| Formula | Space group | System | Functional | Result |
|---|---|---|---|---|
| Ca₂Mn₂N | P4/mmm | (001) plane strained biaxially by -0.5% | PBE | unit cell dimension a 5.035 Å; c-axis lattice parameter 3.750 Å; mass per unit volume 3.564 g/cc; mean distance to the closest neighbouring atom 2.385 Å; distance from manganese to the closest atom in its first coordination shell 1.875 Å; distance from Mn to its farthest first-shell neighbor 3.139 Å |
| hexagonal WC | P-6m2 | -3% biaxial strain in the (0001) plane | PBEsol+SOC | density of states N(E) averaged over approximately E_F ± 0.2 eV 0.138 states/eV per atom |